Computed values

compound, symmetry, functional, hole mass 11° off [11−1] [m₀], hole mass 23° off [1−1−1] [m₀]
C18H15ClN4O2, P-1, r2SCAN+rVV10, 6.8, 23